First-principles data

the reaction CH3OH* → CH2OH* + H* on Ru(10-15) precovered with 2.2 tmm per nm² (1.35 nm² cell, tmm: trimethylenemethane) was studied in harmonic transition-state theory on RPBE//rev-vdW-DF2 (remark: the layer rearranges into a lower form than its reference; the layer has a lower arrangement that the search missed; the barrier may be far too high, as the path may not begin at the reactant's lowest pose; counts from the reactant's rearranged layer; the top may be too high, as its layer is in a higher form than the reactant's; the search may have missed a lower arrangement of the layer), where its log10 of the forward rate constant in s⁻¹ at 200 °C equals 7.0, its log10 of the forward rate constant in s⁻¹ at 300 °C equals 7.8, its log10 of the forward rate constant in s⁻¹ at 400 °C equals 8.3 and its lg(k_rev/s⁻¹) at 300 °C, site-normalised, unit coverages equals 5.7. the Ir(100) surface step EtC₅H₄(a) + O(a) → cyclo[C(CH2CH2)CHCHCHCH](a) + OH(a) was studied in harmonic transition-state theory on r²SCAN+rVV10//rev-vdW-DF2 (remark: the same calculation in rev-vdW-DF2 missed its lab check on barriers), where its log10 of the site-normalized forward rate constant in s⁻¹ at unit coverages, 200 °C equals 4.1, its log10 of the site-normalized forward rate constant in s⁻¹ at unit coverages, 300 °C equals 5.4, its log10 of the site-normalized forward rate constant in s⁻¹ at unit coverages, 400 °C equals 6.3 and its lg(k_rev/s⁻¹) at 300 °C, site-normalised, unit coverages equals 0.9.